Computed values

According to GFN1-xTB (tight binding), trigonal tin silicide SnSi3 [P3m1] has a volume of 24.1 Å³/atom.